DFT results

1. Y2ScInN4 (R-3m), biaxial ε_∥ = +2%, (10-10) plane: PBE average volume per atom 14 Å³ per atom
2. TaZrN2 (P3m1): MACE-MPA-0 (machine-learned potential) (remark: doubtful: it relaxed to a cell whose proportions differ from the given one's by over 8%) average volume per atom 14 Å³ per atom
3. Ge7Si3 (R3m): GFN1-xTB (tight binding) average volume per atom 24 Å³ per atom
4. MgInAlO4 (R3m), -1% uniaxial strain along [1-100]: PBE average volume per atom 11 Å³ per atom